- trigonal Nb2N (diniobium nitride) (space group P-31m), gold impurity atoms dissolved, chemical potentials bounded by the elemental phases or spontaneous vacancy formation, competing compounds not considered: r2SCAN (remark: this method missed its lab check) equilibrium activation energy Q for diffusion via Nb vacancies in the Nb-rich limit, measured from its lowest-energy site 5.84 eV, activation energy for Nb-vacancy-mediated diffusion at equilibrium under N-rich conditions, referenced to the most stable site 4.26 eV
- Nb4N3 (space group I4/mmm), dissolved Mg, rich limits set by the pure elements or spontaneous vacancies, ignoring other compounds: RPBE on r2SCAN geometries (remark: the same calculation in r2SCAN missed its lab check) equilibrium activation energy Q for diffusion via Nb vacancies in the Nb-rich limit, measured from its lowest-energy site 4.65 eV, activation energy for Nb-vacancy-mediated diffusion at equilibrium under N-rich conditions, referenced to the most stable site 3.28 eV